DFT results

According to rev-vdW-DF2, subsurface nitrogen occupying an interstitial position in Rh(100) (1.7 N nm⁻², minimum-energy subsurface site no deeper than 2.15 Å) has a z(N) − z(top atoms of clean surface) of -0.51 Å, a N–Rh nearest-neighbour distance of 1.87 Å and a Bader charge on N of -0.71 e.
According to ωB97X-D3(BJ), gaseous CuCl(thf)⁺ (doublet, cation of: chloro(tetrahydrofuran)copper) has a Hirshfeld charge q(Cu) of 0.65 e, a Hirshfeld charge q(Cl) of -0.04 e, a Hirshfeld charge on the tetrahydrofuran ligand of 0.39 e, a Hirshfeld spin population ρ_spin(Cu) of 0.47, a Hirshfeld spin population ρ_spin(Cl) of 0.48 and a Hirshfeld spin population on the tetrahydrofuran ligand of 0.06.
At the HSE06-D3(BJ)//r2SCAN+rVV10 level, a full inhibitor layer of butanethiol (bound by BuSH + OH* → C4H9S* + H2O) on wurtzite CoO(0001) with 5.7 bridging OH per nm² (a model of cobalt's native oxide) (1.40 nm² cell, 5.7 molecules per nm²) (remark: r2SCAN+rVV10 missed its lab check on layers' densities and losses) shows a mean energy of reaction per molecule of -0.93 eV and an adsorption reaction energy of the weakest-bound molecule in the layer (negative = exothermic) of -0.95 eV.
At the transition-state theory on rev-vdW-DF2//r2SCAN+rVV10 level, dicarbonyl(methylcyclopentadienyl)(nitrosyl)molybdenum adsorbed on a full inhibitor layer of acetic acid (bound by AcOH + OH* → C2H3O2* + H2O; 5.4 per nm²), less one molecule per cell, on amorphous Al2O3 with 7.2 OH per nm² (1.11 nm² cell) (remark: not checked against measurements; one patch of a glass that a learned potential made; the reference layer relaxed to a lower form; the slab has a lower form; with estimated vibrations) shows a molecular desorption activation energy from the local Arrhenius slope at 250 °C of 0.66 eV, a log10 of the molecular desorption rate constant in s⁻¹ at 150 °C of 10.0, a log10 of the molecular desorption rate constant in s⁻¹ at 250 °C of 11.5 and a log10 of the molecular desorption rate constant in s⁻¹ at 350 °C of 12.5.
At the rev-vdW-DF2//r2SCAN+rVV10 level, the reaction RuCp2 → Ru(C5H5)* + C5H5* (RuCp2 = bis(cyclopentadienyl)ruthenium) on clean (110) surface of molybdenum (lateral cell area: 1.12 nm²) (remark: r2SCAN+rVV10 missed its lab check on barriers; a higher saddle may lie on the way; crowded by its periodic images) shows an apparent barrier (transition state vs. separated reactants) of -2.57 eV.
At the r2SCAN + T-matrix and Boltzmann transport level, Zr on B's site in BN in F-43m (charge +1, no free-carrier scattering, 1e20 defects/cm³) (remark: this method missed its lab check on dopants that give free carriers; the defect's scattering is probably a little low) shows a ⟨τph-def⁻¹⟩ at 3 THz (IFC perturbation only) of 1.7 ns⁻¹, a ⟨τph-def⁻¹⟩ at 4 THz (IFC perturbation only) of 6.5 ns⁻¹, a ⟨τph-def⁻¹⟩ at 6 THz (IFC perturbation only) of 64 ns⁻¹, a ⟨τph-def⁻¹⟩ at 8 THz (IFC perturbation only) of 450 ns⁻¹, a ⟨τph-def⁻¹⟩ at 12 THz (IFC perturbation only) of 210 ns⁻¹ and a ⟨τph-def⁻¹⟩ at 16 THz (IFC perturbation only) of 140 ns⁻¹.
At the HSE06//r2SCAN+rVV10 level, the reaction HBr(g) → Br(surface) + 1/2 H2(g) on initially bare Ge(100), with buckled dimers (p(2×2)), after adsorbing 6.3 Br per nm² (1.28 nm² cell) (remark: r2SCAN+rVV10 missed its lab check on metals) shows a ΔEr averaged over coverage from 0 to this value of -1.23 eV.
At the r2SCAN+rVV10 level, a cluster of 2 Pt atoms on a single layer of 1T-HfS2 (minimum-energy geometry found, adsorbate–surface reaction allowed) (remark: this method missed its lab check; it reacts with the surface, and a lower structure may well be missing) shows an island binding energy per atom with respect to well-separated adatoms (> 0 if bound) of 0.12 eV, an excess energy per atom relative to the bulk metal of 1.37 eV and a cohesive energy per atom of the adsorbed cluster, including its bonding to the surface, vs. free atoms (positive = bound) of 4.74 eV.
According to HSE06 on r2SCAN geometries, an In atom (bonded to 6 O at 2.08 to 2.45 Å) in a-InGaZnO4 model prepared by cooling at 270 K/ps (pristine, quenched model 5) (remark: such values missed their lab check, which had only other elements; a learned potential made the glass) has a ¹¹⁵In nuclear quadrupole coupling constant (C_Q) of -281 MHz.
At the PBEsol level, a single Sb adatom on Si(111), with one CH3 on each top Si atom (unreacted with the surface) (remark: the same calculation in r2SCAN+rVV10 missed its lab check) shows a single-atom adsorption strength relative to the gas-phase atom (higher = more strongly bound) of 0.05 eV.
At the r2SCAN+rVV10 level, free-standing wz-GaN(0001) (bulk space group P6_3mc, thickness of 10 cation layers) (clean slab) (remark: not checked against measurements; the relaxation didn't fully converge; unsure, as the film's gap is nearly or fully closed in r2SCAN+rVV10; includes the effect of the field from its faces' net charge) shows a slab energy in excess of the bulk crystal divided by the total area of both surfaces of 3.566 J m-2 and an E − E_bulk(wurtzite, P63mc) of 391.0 meV per cation.
According to r2SCAN on r2SCAN+rVV10 geometries, an Al atom (bonded to 2 C and Cl, and to O of the surface) of intact adsorbed AlMe2Cl on bare monoclinic HfO2(-111) (coverage 0.76 per nm²) has a ground-state Bader charge of Al of 2.35 e, an Al Bader charge (core-hole state, incl. hole charge) of 2.50 e and a Bader electron gain ΔN of the adsorbate in response to core ionization (overestimates the transferred charge) of 0.22.
At the r2SCAN+rVV10 level, the reaction O-SiH2I* + NH2 → O-SiHI* + NH3 (hydrogen abstraction by a radical; following O-H* + SiH2I2 → O-SiH2I* + HI; the grafted Si is bonded to one O of the surface) on α-cristobalite SiO2(101) with 4.9 single silanols per nm² (1.63 nm² cell) (remark: no other adsorption site was searched) shows a zero-point vibrational energy (ZPVE) correction to the adsorption energy prior to reaction of 0.09 eV.
At the r2SCAN+rVV10 level, a surface Ru atom (bonded to 2 H, O and 9 Ru; 1.1 Å below the adsorbate-free surface's top heavy atom) beside reacted AsH3 (split into As (on Ru) and 3 × H (on Ru)) on Ru(0001) with one hcp-bound O atom per four top-layer Ru atoms (2×2 periodicity) (areal coverage of 0.99 per square nanometer) (remark: other products may be lower) shows a d_min(Ru–H) of 1.93 Å, a Ru-H bond length (max) of 1.94 Å, a r(Ru-O) of 2.01 Å, a length of the shortest ruthenium–ruthenium bond of 2.62 Å and a max. Ru-Ru bond distance of 2.80 Å.
According to PBEsol, polar orthorhombic (Pca21) ZrO2 with Ge on 6.25% of the cation sites ((001) thin film, in-plane biaxial strain 0%, one Zr30Ge2O64 quasirandom supercell, homogeneous ferroelectric switching with the path passing through the tetragonal polymorph) (remark: the same calculation in r2SCAN+rVV10 missed its lab check; real films switch at far lower fields) has an intrinsic coercive field from the maximum slope of the switching path, forward of 7.4 MV/cm and a backward intrinsic coercive field (maximum-slope estimate from the switching path) of 6.1 MV/cm.
At the r2SCAN+rVV10//rev-vdW-DF2 level, CH2NH* → CHNH* + H* on the Sc/Si-terminated ScSi(010) surface (lattice constants c < a < b) (remark: the same calculation in rev-vdW-DF2 missed its lab check) shows a barrier height from the adsorbed reactant to the transition state of 0.80 eV and an apparent activation barrier, referenced to the gas-phase reactant of -1.08 eV.